Formula & Symmetry & Theory & Remark & Excess enthalpy over a mechanical mixture of P$\bar{6}$m2 SrCuAs and P$\bar{6}$m2 SrAgAs [meV/atom] \\
\hline
AgAs$_3$Cu$_2$Sr$_3$ & R32, No. 155 & LDA & doubtful: it includes the strain energy of another functional's geometry & 0.400 \\